DFT results

RPBE at r2SCAN's lattice gives the N_i–N_i pair in wurtzite aluminum nitride (charge -1, C1 symmetry, local vibrational mode: the highest of 3 found about its light atoms, mainly a stretch of N-N) (remark: the defect has a further local mode, which wasn't calculated) an ω_harm of 1245 cm⁻¹.
r2SCAN+rVV10 gives the band of the bend of OH bonded to Ga and In (the higher in wavenumber of 2 such; one mode per cell) at the reacting site after the step O-H* + O-MoO2Cl* → (O)2MoO2* + HCl (earlier: MoO2Cl2 binds at O-H and loses Cl as HCl) on amorphous InGaZnO4 with 6.9 OH per nm² (1.2 nm² cell) (remark: such values missed their lab check in r2SCAN+rVV10; one small patch, and a learned potential made the glass; the product may have lower forms) a harmonic vibrational wavenumber ν̃ of 1059 cm⁻¹ and a harmonic frequency of the deuterated isotopologue (D replacing H) of 774 cm⁻¹.
r2SCAN+rVV10 gives the band of the Si-O stretch of OH bonded to Si (the higher in wavenumber of 2 such; one mode per cell) at the reacting site after the step O-Ru(C5H5)(CO)2* + H2O → O-Ru(OH)(CO)2* + CpH (earlier: RuCpEt(CO)2 binds at O-H and loses Et as C2H6) on hydroxylated (101) face of α-cristobalite SiO2 with 4.9 OH nm⁻² present as single silanols (cell covering 1.6 square nanometres) (remark: such values missed their lab check in r2SCAN+rVV10; the product may have lower forms) a harmonic vibrational wavenumber ν̃ of 977 cm⁻¹ and a harmonic frequency of the deuterated isotopologue (D replacing H) of 973 cm⁻¹.
r2SCAN+rVV10 gives the band of the Hf-O stretch of OH bonded to Hf (one mode per cell) at the reacting site before the step O-H* + MoOCl4 → O-MoOCl3* + HCl on HfO2(-111) (monoclinic, hydroxylated, terminal OH 2.3/nm², bridging OH 2.3/nm²) (cell covering 1.3 square nanometres) (remark: such values missed their lab check in r2SCAN+rVV10; other bonds also changed, which the equation doesn't show; less sure, as it couples to atoms that were held) a harmonic vibrational wavenumber ν̃ of 540 cm⁻¹.
RPBE at r2SCAN's lattice predicts that the Al_Si–C_i pair in 4H-silicon carbide in P6_3mc, no. 186 (4H polytype, charge +3, Cs symmetry, local vibrational mode: the 2nd highest of 7 found about its light atoms, mostly of atoms other than the defect's C and Al) (remark: further local modes may be missing) has an ω_harm of 1049 cm⁻¹.
r2SCAN meta-GGA gives P on In's site next to P on In's site in zinc-blende InP in F-43m (charge +2, Cs symmetry, local vibrational mode: the highest of 12 found about its light atoms, shared by the defect's P and P) (remark: the defect has a further local mode, which wasn't calculated; further local modes may be missing; may depend on the cell's size and k-points) an ω_harm of 391 cm⁻¹.
rev-vdW-DF2 gives the band of the bend of CH bonded to two C and Ir (mixed with the C-C stretch of CH bonded to two C and Ir; the 3rd highest in wavenumber of 6 such; 2 modes per cell) at the reacting site after the step RuCp2 → Ru(C5H5)* + C5H5* on Ir(111) covered by a quarter monolayer of fcc-hollow O in a (2×2) structure (cell covering 1.0 square nanometres) (remark: such values missed their lab check in r2SCAN+rVV10; the product may have lower forms) a mean harmonic wavenumber weighted by IR intensity of 1230 cm⁻¹.
rev-vdW-DF2 gives the band of the skeletal bend at C bonded to O and Ru (mixed with the skeletal bend at Ru bonded to C and 9 Ru; 4 modes per cell) at the reacting site after the step W(CO)5* → W(CO)4* + CO* (earlier: W(CO)6 dissociates at its bond to CO) on bare Ru(0001) (1.0 nm² cell) (remark: such values missed their lab check in r2SCAN+rVV10; the product may have lower forms) a mean harmonic wavenumber weighted by IR intensity of 405 cm⁻¹.
GGA-PBEsol gives the band of the C-C stretch of CH3 bonded to C (mixed with the rock of CH3 bonded to C; the 3rd highest in wavenumber of 3 such; 4 modes per cell) at the reacting site after the step Si-H* + Hf(NEt2)4 → Si-Hf(NEt2)3* + HNEt2 on H-passivated Si(100)-2×1 surface made up of H–Si–Si–H dimers (cell covering 1.2 square nanometres) (remark: the product may have lower forms) a mean harmonic wavenumber weighted by IR intensity of 888 cm⁻¹.
r2SCAN+rVV10 predicts that the band of the antisymmetric deformation of CH3 bonded to N (4 modes per cell) at the reacting site after the step N-Hf(NH2)(NMe2)2* + NH3 → N-Hf(NH2)2(NMe2)* + HNMe2 (earlier: Hf(NMe2)4 binds at N-H and loses NMe2 as HNMe2, then NH3 replaces the grafted group's NMe2 with NH2, releasing HNMe2) on β-Si3N4(0001) with 6.0 NH2 and 6.0 NH per nm² (1.5 nm² cell) (remark: such values missed their lab check in r2SCAN+rVV10; the product may have lower forms) has a mean harmonic wavenumber weighted by IR intensity of 1471 cm⁻¹ and a harmonic frequency of the deuterated isotopologue (D replacing H) of 1060 cm⁻¹.
r2SCAN+rVV10 predicts that a gain peak (mostly the O-H stretch of hydrogen-bonded OH bonded to Hf) in the infrared difference spectrum (after less before, reacting groups only, field normal to the surface, 20 cm-1 line width) of the step O-H* + O-Hf(OH)3* → (O)2Hf(OH)2* + H2O (earlier: HfCl4 binds at O-H and loses Cl as HCl, then H2O replaces the grafted group's Cl with OH, releasing HCl (three times)) on hydroxylated α-Al2O3(0001) slab bearing 15.3 bridging OH per square nanometer of surface (cell covering 1.4 square nanometres) (remark: such values missed their lab check in r2SCAN+rVV10; the product may have lower forms) has a harmonic vibrational wavenumber ν̃ of 3734 cm⁻¹.
r2SCAN+rVV10 predicts that the band of the antisymmetric deformation of CH3 bonded to two Mo and Pt (mixed with the antisymmetric deformation of CH3 bonded to Pt; the higher in wavenumber of 2 such; one mode per cell) at the reacting site after the step Pt(MeCp)Me3 → Pt(MeCp)Me2* + Me* on bare Mo(110) (1.1 nm² cell) (remark: such values missed their lab check in r2SCAN+rVV10; other bonds also changed, which the equation doesn't show; the product may have lower forms) has a harmonic vibrational wavenumber ν̃ of 1447 cm⁻¹ and a harmonic frequency of the deuterated isotopologue (D replacing H) of 1044 cm⁻¹.
HSE06 at r2SCAN's lattice predicts that the B_Ga–V_N pair in alpha-gallium nitride (charge +1, C3v symmetry, local vibrational mode: the 3rd highest of 5, mostly of atoms other than the defect's B, 2-fold degenerate, in a phonon gap) (remark: its lab check passed, but had no case like this) has an ω_harm of 482 cm⁻¹.
PBEsol at r2SCAN's lattice gives the P_Te–V_Te pair in cubic zinc telluride (charge +1, Cs symmetry, local vibrational mode: the 3rd highest of 4, mainly a stretch of Zn-P) a harmonic mode frequency ω (64-site supercell, Brillouin zone sampled at one point) of 309 cm⁻¹.
rev-vdW-DF2 predicts that the band of the bend of GeH bonded to Ge and two Si (the higher in wavenumber of 2 such; one mode per cell) at the reacting site after the step O-H* + MoO2Cl2 → O-MoO2Cl* + HCl on Si0.5Ge0.5(100), with OH on each dimer's Si and H on its Ge, on alternate sides of the row (cell covering 1.2 square nanometres) (remark: one random arrangement of the alloy; the product may have lower forms) has a harmonic vibrational wavenumber ν̃ of 558 cm⁻¹.
r2SCAN meta-GGA gives the H_i–H_i pair in tetragonal tin monoxide (charge +2, C1 symmetry, local vibrational mode: the highest of 6, mainly a stretch of O-H) (remark: the structure may be metastable in r2SCAN) an ω_harm of 3384 cm⁻¹, a harmonic LVM frequency ω after D substitution of both H atoms in the defect of 2465 cm⁻¹ and an ω_harm (¹⁶O→¹⁸O, one O at 0.98 Å from defect H) of 3373 cm⁻¹.
rev-vdW-DF2 gives the band of the symmetric Cu-N stretch of N bonded to two C and two Cu (mixed with the motion of the slab's own bonds; one mode per cell) at the reacting site after the step SiMe3(NMe2) → SiMe3* + NMe2* on bare Cu(110) (1.1 nm² cell) (remark: such values missed their lab check in r2SCAN+rVV10; the product may have lower forms) a harmonic vibrational wavenumber ν̃ of 296 cm⁻¹.
PBEsol at r2SCAN's lattice gives the Si_Zr–Y_Zr pair in m-zirconia (charge -1, C1 symmetry, local vibrational mode: the highest of 3) (remark: its lab check passed, but had no case like this) an ω_harm of 888 cm⁻¹.